Simulation summary

- Pt₄Rh₅Ir in P4/mmm, substitutional Ag on the Rh site (site 2 of 3), 20% Ag-doped: r2SCAN lattice constant a 2.741 Å, c-axis length 19.65 Å, mean distance between the dopant and its 12 nearest neighbours 2.848 Å, volumetric strain based on volume per atom 2.285 %
- PdBaGe₂(112̄0) slab in R3̄m, 8.6 Å thin film: PBEsol electron work function 3.4 eV
- Cu₂Y₃Mg₄, (001)-oriented slab, around 8 Å in thickness, indices relative to the ordered structure's axes, outermost Y exchanged for La: PBEsol nearest-neighbor distance averaged over all atoms 2.835 Å, thickness t measured between outermost atomic centres 5.833 Å, substituent–host NN distance in the slab 2.817 Å
- Fe₂P₂O₇ in C2/m: r2SCAN E_form -2.1 eV per atom
- MnFrBr₃(101̄0) slab in P6₃/mmc, 19.8 Å thin film: HSE06 (remark: not the ground state) calculated energy gap 4.0 eV
- Ta₂Se₉ in P1̄: rVV10 (remark: doubtful) calculated maximum gap around the Fermi energy 0.333 eV
- NiFe₅Hf₆(001) slab in Immm, 6.6 Å thin film: mBEEF (remark: doubtful) total magnetic moment per atom 0.4 μB/atom
- BiSbSe₂Te in P2₁/m, 2D sheet, layer count 2: LDA electron affinity χ 5.0 eV
- Al2O3 in P21/c, (010) surface, 6.0 Å film: rigid-ion Morse (force field) surface energy σ 1.9 J/m^2; vs measured: Al2O3 (phase not stated): mean surface energy = 0.905 J/m² (face)
- Mg₄N₂HF in Imma: PBEsol average volume per atom 11 A^3/atom
- Sn₇Rh₃ in Im3̄m, neutral vacant Sn site (7-fold site), supercell size: 40 atoms: HSE06 DOS within ~0.4 eV of EF 0.302 states/eV per atom
- Fe6Ga2B in P31m, neutral Fe vacancy (9-fold site), 27-atom cell: BEEF-vdW DOS within ~0.4 eV of EF 0.686 states/eV per atom, electron spin polarization in an energy window around EF -42.93 %, M_tot per cell 38.22 Bohr magnetons, maximum atom-resolved spin moment 2.456 Bohr magnetons
- C11b Cr2Al in I4/mmm, Hf substituting for Cr, 1 in 18: LDA (remark: doubtful: it includes the strain energy of another functional's geometry) energy of substitution 1.4 eV
- NbTa₂TiC₄(110) slab in P4/mmm, 6.6 Å thin film: r2SCAN+SOC (remark: doubtful: it includes the strain energy of another functional's geometry) surface energy σ 1.6 J/m^2
- PtRb₂Te₂ in C2/m, substitutional Bi on the Pt site, substituted fraction x = 1/7: HSE06 energy of substitution 1.6 eV
- Ni₅Pt in P4/mmm: LDA DOS within ~0.2 eV of EF 1.760 states/eV per atom, electron spin polarization in an energy window around EF -73.10 %, maximum atom-resolved spin moment 0.652 Bohr magnetons
- Pt2Ni in I4/mmm, (001) surface, 22.0 Å film: HSE06 (remark: doubtful) electron work function 5.7 eV
- ordered Li₃As₀.₅Sb₀.₅(112̄0) slab in P6̄m2, 4.5 Å thin film: mBEEF (remark: doubtful: it includes the strain energy of another functional's geometry) surface energy σ 0.5 J/m^2
- Sn8Ge7Si in P1, Pb substituting for Sn (site 3 of 8), 1 in 16: PBEsol energy of substitution 0.6 eV
- Ba2Cu2HfS5 in C2/m, (010) surface, 3.9 Å film: HISS IP 5.7 eV
- Y₃Ca₃P₃Te₂S in Cm: GLLB-SC calculated energy gap 1.6 eV
- Pt3Al in Pm-3m, Be substituting for Al, 1 in 8: r2SCAN-L DOS within ~0.4 eV of EF 0.651 states/eV per atom
- Pb2Ti3O8 in C2/m: r2SCAN harmonic average of the effective mass of holes over crystal directions 0.664 m_e
- Ga2NAs in R3m, (11-20) surface, 7.2 Å film: r2SCAN electron affinity χ 4.3 eV